| compound | space group | case | method | remark | result |
|---|---|---|---|---|---|
| beta-gallium oxide | - | +3% strain along [010], no Poisson relaxation | DFT-PBEsol | - | ΔE vs. the undeformed cell 8.877 meV/atom; axial stress under uniaxial loading (tensile positive) 9.163 GPa |
| wurtzite indium nitride | P6<sub>3</sub>mc | biaxially strained by -2.25% in the (0001) plane, cell otherwise fixed | PET-OMat-S+D3(BJ) (machine-learned potential) | - | ΔE vs. the undeformed cell 15.80 meV/atom; average in-plane stress (tensile positive) -7.416 GPa |
| Na2MgZnAs2 | P-4m2 | +2% biaxial strain in the (001) plane | DFT-r2SCAN | - | ΔE vs. the undeformed cell 4.613 meV/atom; average in-plane stress (tensile positive) 1.672 GPa |
| monoclinic ZrTi<sub>3</sub>Si<sub>4</sub> | Pm | shear strain of +0.75% between the [001] and [010] directions | PET-OMat-S (machine-learned potential) | - | ΔE vs. the undeformed cell 0.381 meV/atom; shear stress component 1.034 GPa |
| monoclinic In<sub>3</sub>GaN<sub>4</sub> | Pm | +0.8% [010] uniaxial strain | DFT-PBEsol | - | ΔE vs. the undeformed cell 0.438 meV/atom; axial stress under uniaxial loading (tensile positive) 1.306 GPa |
| tetragonal CaLaSn<sub>6</sub> | P4/mmm | under biaxial strain of +1% in the (110) plane | PET-OMAD-S (machine-learned potential) | - | ΔE vs. the undeformed cell 1.414 meV/atom; average in-plane stress (tensile positive) 0.843 GPa |
| orthorhombic Co<sub>2</sub>NiCu<sub>2</sub> | Imm2 | biaxially strained by +1% in the (010) plane, cell otherwise fixed | DFT-PBEsol | doubtful | ΔE vs. the undeformed cell 2.803 meV/atom |
| Bi2Te3 | - | sheet, +0.5% biaxial strain in its plane | DFT-PBE | - | ΔE vs. the undeformed cell 0.326 meV/atom; mean normal membrane stress (tension positive) 0.331 N/m |
| Li2InSb | P4/mmm | +2.4% biaxial strain in the (001) plane | PBE+D3(BJ) | doubtful: the k-mesh, or the interpolation on it, may be too coarse | ΔE vs. the undeformed cell 6.124 meV/atom; average in-plane stress (tensile positive) 1.381 GPa |
| Zr3Ga2 | P4/mbm | +1.5% biaxial strain in the (001) plane | PET-OMAD-S (machine-learned potential) | - | ΔE vs. the undeformed cell 4.136 meV/atom; average in-plane stress (tensile positive) 1.946 GPa |
| YAlO3 | Imma | -0.75% uniaxial strain along [001] | SevenNet-0 (machine-learned potential) | - | ΔE vs. the undeformed cell 0.523 meV/atom; axial stress under uniaxial loading (tensile positive) -2.178 GPa |
| zinc-blende ZnS | F-43m | +4.5% shear strain between [110] and [001] | Stillinger-Weber (force field) | - | ΔE vs. the undeformed cell 3.193 meV/atom; shear stress component 1.233 GPa |
| In3GaSbAs3 | R3m | +1% biaxial strain in the (0001) plane | DFT-PBE | - | ΔE vs. the undeformed cell 1.844 meV/atom; average in-plane stress (tensile positive) 1.002 GPa |
| trigonal CsRbZrF<sub>6</sub> | P-3m1 | -0.75% [1-100] uniaxial strain | DFT-PBEsol | - | ΔE vs. the undeformed cell 0.175 meV/atom; axial stress under uniaxial loading (tensile positive) -0.229 GPa |
| rhombohedral CuGaSTe | R3m | +1% [0001] uniaxial strain | DFT-PBEsol | - | ΔE vs. the undeformed cell 0.659 meV/atom; axial stress under uniaxial loading (tensile positive) 1.021 GPa |
| In3PAs2 | P3m1 | +3% biaxial strain in the (0001) plane | RPBE | - | ΔE vs. the undeformed cell 16.10 meV/atom; average in-plane stress (tensile positive) 2.734 GPa |